First-principles data

MgCu2HfTe4 (I-42m) / AK13 / average electron effective mass 0.57 m₀
Mg4TeS2Se (Pmm2) / r²SCAN / average electron effective mass 0.29 m₀
K2CuBi (Cmcm) / HSE06 / average electron effective mass 0.18 m₀
Mg4SnSiO8 (I-4) / r2SCAN+D3(BJ)-ATM / average electron effective mass 0.40 m₀
FeAsF6 (R-3) / r²SCAN (remark: not the ground state) / average electron effective mass 1.94 m₀
SrCa5O6 (C2/m) / r2SCAN+rVV10 (remark: doubtful) / average electron effective mass 0.55 m₀
La2Al2Se3S (Pm) / mTASK / average electron effective mass 0.49 m₀
MgZn4S3Te2 (Imm2) / vdW-DF-C09 / average electron effective mass 0.14 m₀
Ga2B2AsPSb2 (C2) / LDA (remark: doubtful: the gap is so narrow that the bands may be inverted) / average electron effective mass 0.26 m₀
Ba2SnF6 (Immm) / WC / average electron effective mass 0.98 m₀
GaAl4N5 (I-4) / r²SCAN (remark: doubtful) / average electron effective mass 0.38 m₀
LiAgSO4 (I-4) / PBEsol / average electron effective mass 0.61 m₀